According to DD-r2SCAN, a N interstitial in monoclinic hafnium oxide (P21/c) (overall spin moment 0 μB when the defect charge is -1, 1 μB when it is -2) (remark: a lower electronic state was found; one charge is never the lowest (negative U); one vibration describes it poorly; from an extrapolated curve; such barriers missed their lab check, and real ones can be far lower) has a classical capture barrier from the configuration-coordinate curves (electron capture at charge -1) of 0.29 eV and a Marcus capture barrier (electron capture at charge -1) of 0.17 eV.